ZrGa (I4_1/amd, tetragonal) / r²SCAN / bulk modulus 123 GPa